Calculated properties

We ran PET-OMAD-S (machine-learned potential) on TiV2TaC4 in Pmm2 and found that its atomic volume is 9.6 Å3/atom.

We ran SevenNet-l3i5+D3(BJ) (machine-learned potential) on Tl2H2TeSe in P-1 and found that its shear modulus (VRH average) is 3.02 GPa, its polycrystalline Young's modulus (Hill) is 8.38 GPa, its frequency of the highest optical mode at Γ in the computed cell is 4085 cm⁻¹, its mixing enthalpy with respect to P-1 TlHSe and P-1 TlHTe is 4.969 meV per atom, its Poisson's ratio (Voigt–Reuss–Hill average) is 0.387 and its polycrystalline P-wave velocity is 1.611 km/s.

We ran PET-MAD-S 1.6 (machine-learned potential) on AgAuSn4Bi6 in P1 and found that its polycrystalline shear wave velocity is 1.177 km/s and its ΘD (elastic) is 117.9 K.

We ran r²SCAN on CdYZn4 in P6/mmm (on the lattice of MgYZn4) and found that its bulk resistivity at room temperature is 19.7 μΩ-cm.

We ran r²SCAN on Ti2Hf3WC3 in P3m1 and found that its electronic density of states near the Fermi level (within about 0.2 eV) is 0.706 states/eV per atom.

We ran optPBE-vdW on SiGeC2 in Ama2 and found that its electronic density of states near the Fermi level (within about 0.4 eV) is 0.278 states/eV per atom.

We ran HISS on MoRu3 in P63/mmc and found that its computed energy band gap is 0.00 eV.

We ran r²SCANh+SOC on In4AlAsP4 in R3m and found that its computed Eg^dir is 1.325 eV.

We ran LDA on BaMg2O3 in Immm and found that its computed energy band gap is 3.13 eV.

When Cs2HfBr5I in I4mm (-1% uniaxial strain along [110]) is calculated with r²SCAN, the unit cell dimension a is 7.867 Å, the length of lattice vector c is 11.17 Å, the mass density is 4.665 g/cc, the average distance from each atom to its closest neighbor is 2.935 Å, the shortest center-to-vertex distance in the Hf coordination polyhedron is 2.611 Å and the maximum distance from Hf to its first-shell neighbors is 2.877 Å.

We ran r²SCAN on Ag6CuNiIn4 in Cm and found that its atomic volume is 17.7 Å3/atom.

We ran HSE06 on Pt6InGe in I-42m and found that its computed energy band gap is 0.00 eV.

When NbNi2 in Cmcm is calculated with r²SCAN (remark: without LO-TO splitting), the top zone-centre optical mode is 246 cm⁻¹.

When Sc2Ni2Sn in Immm is calculated with PET-OMat-S (machine-learned potential), the lowest zone-centre optic mode frequency (negative when imaginary) is 80.96 cm⁻¹.

We ran AM05 on ZrPd2Cu in I4/mmm and found that its computed energy band gap is 0.00 eV.

When tetragonal GeO2 is calculated with PBEsol on HSE06 bands with spin–orbit coupling, the μn (directional avg., T = 300 K) is 432.1 cm2/V·s, the 300 K electron mobility parallel to the basal plane is 379.8 cm2/V·s, the 300 K electron mobility along the crystallographic c-axis is 536.7 cm2/V·s, the average electron mobility in the strained plane at 300 K is 458.2 cm2/V·s and the electron mobility μ⊥ (perpendicular to the strained plane, T = 300 K) is 379.8 cm2/V·s.

When Cd2Hg3S3Se2 in Imm2 (-2.4% biaxial strain in the (001) plane) is calculated with HSE12s, the atomic volume is 26.6 Å3/atom.

We ran PET-MAD-S 1.6 (machine-learned potential) on MgAs2 in I4_122 (at 3 GPa) and found that its Tr(κL)/3 at 300 K is 5.244 W m⁻¹ K⁻¹, its lattice thermal conductivity κ⊥ (normal to c) at 300 K is 4.539 W m⁻¹ K⁻¹, its c-axis κ_lat at 300 K is 6.653 W m⁻¹ K⁻¹ and its isotopically pure lattice thermal conductivity κ_pure at 300 K, averaged over x, y and z is 5.277 W m⁻¹ K⁻¹.

We ran GGA-PBEsol on HfZr4 in Immm (+2% biaxial strain in the (010) plane) and found that its electronic density of states near the Fermi level (within about 0.2 eV) is 0.923 states/eV per atom, its E_strain is 10.65 meV per atom and its mean in-plane stress (negative in compression) is 3.716 GPa.

When CdZn2Se3 in Imm2 (at 2 GPa) is calculated with HSE06, the computed energy band gap is 2.09 eV.

We ran r²SCAN on ScIrFeGa in F-43m (remark: doubtful: the run may have ended in a false, metastable or unconverged electronic or spin state; without LO-TO splitting) and found that its top zone-centre optical mode is 269 cm⁻¹.

When GaSiCN in P3m1 is calculated with r²SCAN, the formation energy per atom is -0.56 eV atom⁻¹.

When NaAlAsH in P6_3mc (at 9 GPa) is calculated with rSCAN, the computed Eg^dir is 3.249 eV.

We ran r²SCAN on CaZrP2O8 in C2/m and found that its ⟨d⟩ from the Ca site to its 6 NNs is 2.436 Å.